DFT results

1. trigonal CdLiCsS2 in P3m1: DFT (r2SCAN) crystallographic density Dx 4.01 g/cm^3, E_coh per atom 3.06 eV atom⁻¹
2. tetragonal VThO4 in P4/nmm: r2SCAN+U crystallographic density Dx 7.20 g/cm^3, formation energy ΔEcp relative to the most competing phases 146 meV per atom
3. monoclinic Cu2LiNaO4 in Cm: DFT (r2SCAN) net spin moment 0.0 Bohr magnetons per atom
4. rhombohedral Hf3Ag4O8 in R-3m: DFT (PBE) net spin moment 0.0 Bohr magnetons per atom